DFT results

According to r2SCAN, an interstitial W atom in OSG (SiCOH) with two methyl groups per three Si atoms (charge 0 e, most stable site in each amorphous cell, cell-averaged) (remark: this method missed its lab check; the glass is a bond-switching model) has a nearest-neighbor distance of W of 1.68 Å.